Calculated properties

compound	space group	case	measured	theory	result
Cs$_{2}$BaCeF$_{8}$	I-4m2	-	-	DFT (r2SCAN)	Ce–F nearest-neighbor distance 2.30 angstrom; Ba–F nearest-neighbor distance 2.73 angstrom; Cs–F nearest-neighbor distance 2.90 angstrom
RhAgIn$_{2}$	P4/mmm	-	-	DFT (r2SCAN)	maximum ρλ over the transport axes 13.4 ×10⁻¹⁶ Ω m²
ScTaGe	P4/nmm	-	-	DFT (r2SCAN)	lightness (L*) 76; CIELAB a* 1; CIELAB b* 2; CIELAB chroma 2
K$_{2}$FeNp$_{3}$O$_{12}$	C2/m	-	-	DFT (r2SCAN)	atomic volume 17.1 Å³ per atom
LiMn2SnO6	P1	-	-	hybrid DFT (HSE06)	largest magnitude of the magnetisation integrated over one Mn-centred atomic sphere 3.32 μB
LiMnNp2O8	Cmmm	237Np Mössbauer spectrum	-	DFT (r2SCAN)	Np Mössbauer isomer shift with respect to NpAl$_{2}$ -54 mm/s
AgSnTeO$_{6}$	C2/c	-	-	DFT (r2SCAN)	maximum integrated spin magnetization within an atomic sphere 0.46 μB; average spin splitting in the highest 1 eV of occupied states 0.041 eV; mean spin splitting ⟨ΔE$_{s}$⟩ of the empty bands (lowest 1 eV) 0.076 eV; min E(other magnetic orders) − min E(altermagnetic orders) -4.0 meV per magnetic atom
KNaPb$_{2}$F$_{6}$	P2$_{1}$/c	-	-	DFT (r2SCAN)	b-axis hole effective mass 1.1 m_0; hole band mass in a direction inclined at 4° to [100] 1.2 m_0; effective mass of holes at 4° to the ab-plane normal 11 m_0
PuSnCl$_{5}$	P2$_{1}$/m	-	-	r²SCAN+rVV10	hole density-of-states effective mass 11 m_0; N$_{V}$ (300 K) 8.9e+20 cm⁻³; splitting between the top valence band and the next same-spin band 0.00 eV; magnitude of the VBM offset between spin channels 1.06 eV
TlAcSeS	R3m	-	-	r²SCAN+rVV10	electron effective mass m* 0.88 m_0
V$_{3}$Mn$_{4}$Co	P4/mmm	-	-	DFT (r2SCAN)	E$_{f}$ -0.20 eV/atom
C$_{15}$H$_{15}$ClCuN$_{3}$	Cmc2$_{1}$	-	-	r²SCAN+rVV10	energy above the convex hull 208 meV per atom; atomization energy per atom 4.91 eV/atom; density 1.44 g/cc
Zr$_{2}$Rh$_{3}$Cu$_{4}$	C2/m	-	-	DFT (r2SCAN)	intraband plasma frequency 3.33 eV; Fermi-surface rms average of v$_{F}$ 3.31 ×10⁵ m/s; ρλ 16.3 ×10⁻¹⁶ Ω m²; lowest Drude plasma frequency 3.22 eV; largest principal plasma frequency 3.47 eV; electrical resistivity times electron mean free path (ρ·λ) for transport along the best axis 15.9 ×10⁻¹⁶ Ω m²
CsFe$_{2}$Cl$_{6}$	C2	-	-	r²SCAN+U+rVV10	magnetization M 0.00 μB per atom
Ba$_{2}$(C$_{3}$O$_{3}$N$_{3}$)(OCN)	P-1	-	-	hybrid DFT (HSE06)	theoretical E$_{g}$^dir 5.77 eV; theoretical E$_{g}$ (with SOC) 5.74 eV
Ba$_{5}$Cr$_{3}$O$_{12}$F	P6$_{3}$	-	-	r²SCAN+U	N$_{V}$ (300 K) 1.1e+21 cm⁻³; splitting between the top valence band and the next same-spin band 0.00 eV; magnitude of the VBM offset between spin channels 2.42 eV
NiSe (nickel selenide)	R-3m	-	-	r²SCAN+rVV10	lightness (L*) 84; CIELAB a* -3; CIELAB b* 12; CIELAB chroma 13
LaAgSeS	R-3m	-	-	r²SCAN+rVV10	electron effective mass m* 0.59 m_0
CaLa$_{5}$Sb$_{6}$	C2/m	antimony-121 Mössbauer spectra	-	r²SCAN+rVV10	average isomer shift relative to InSb 0.87 mm/s
ScRhIr2B	P4/mmm	-	-	DFT (r2SCAN)	Ir–B nearest-neighbor distance 2.05 angstrom; Rh–B nearest-neighbor distance 2.06 angstrom; Sc–Rh nearest-neighbor distance 2.90 angstrom
LuPtSi	Pnma	-	-	DFT (r2SCAN)	bulk elastic modulus 152 GPa
BiAlO$_{3}$	Pmc2$_{1}$	-	-	r²SCAN shifted to the HSE06 gap + SOC	optical absorption edge at 1 μm⁻¹ (direct transitions only) 3.71 eV; theoretical optical absorption onset relative to E$_{g}$ 0.44 eV; optical absorption edge at 10 μm⁻¹ (direct transitions only) 4.23 eV; direct absorption coefficient at 589 nm 0.00 per μm; ideal solar conversion efficiency of a 0.5 micron thick PV cell without phonon-assisted absorption 0.4 %
C$_{10}$H$_{16}$BrN$_{2}$S$_{4}$Sb	P-1	-	-	r²SCAN+rVV10	electron effective mass along a direction 9° from [100] 1.3 m_0; electron effective mass at 11° from the normal to the ac plane 3.6 m_0; m$_{e}$* at 7° from c 7.2 m_0
Yb$_{2}$ZnOsO$_{6}$	C2/m	-	-	DFT (r2SCAN)	C11 232 GPa; C12 117 GPa; C13 145 GPa; C22 246 GPa; C23 131 GPa; C33 277 GPa
Y$_{4}$Cu$_{7}$O$_{16}$	P-1	-	-	DFT (r2SCAN)	C11 267 GPa; C12 120 GPa; C13 116 GPa; C22 216 GPa; C23 119 GPa; C33 203 GPa
C$_{3}$H$_{6}$N$_{7}$NaO$_{2}$	C2/c	-	-	r²SCAN + SOC	magnitude of the valence-band spin splitting 0.00 meV; VB spin-splitting coefficient α 0.00 eV Å; magnitude of the conduction-band spin splitting 0.00 meV; conduction-band spin-splitting coefficient α 0.00 eV Å
La$_{2}$InAl$_{2}$	P4/mbm	-	-	DFT (r2SCAN)	elastic shear modulus 25.1 GPa; Young's modulus E 65.2 GPa; Poisson's coefficient ν 0.30; density 5.43 g/cc; bulk modulus 52.7 GPa; universal anisotropy index (5G_V/G$_{R}$ + K$_{V}$/K$_{R}$ − 6) 2.8
Sr$_{2}$NpO$_{5}$(OH)	P1	-	-	hybrid DFT (HSE06)	theoretical E$_{g}$^dir 3.11 eV; theoretical E$_{g}$ (with SOC) 2.73 eV; theoretical direct gap E$_{g}$,dir with spin-orbit coupling included 2.78 eV
C$_{10}$H$_{10}$Cl$_{6}$OZr	P-1	-	-	hybrid DFT (HSE06)	theoretical bandgap energy 3.68 eV
Cs$_{2}$C$_{2}$O$_{4}$ (cesium oxalate)	P2$_{1}$/c	-	-	DFT (r2SCAN)	E$_{f}$ -1.67 eV/atom
InF$_{3}$ (indium fluoride)	R-3c	-	density 4.39 g/cm³ (hexagonal, 298 K)	DFT (r2SCAN)	elastic shear modulus 22.5 GPa; Young's modulus E 49.3 GPa; Poisson's coefficient ν 0.10; density 4.83 g/cc; bulk modulus 15.3 GPa; universal anisotropy index (5G_V/G$_{R}$ + K$_{V}$/K$_{R}$ − 6) 5.1
CsK(OH)I	P21/m	-	-	hybrid DFT (HSE06)	theoretical E$_{g}$^dir 4.61 eV; theoretical E$_{g}$ (with SOC) 4.46 eV; theoretical direct gap E$_{g}$,dir with spin-orbit coupling included 4.46 eV